First-principles data

formula  space group  system  functional  electronic DOS in a window of about ±0.4 eV centered on the Fermi energy [states/eV per atom]
In2Al2N3As  Pm, #6  -  r2SCAN+D3(BJ)-ATM  0.093
Y2Cr2C3  C2/m  P substituting for C (3-fold site), 1 in 12  OFR2  0.628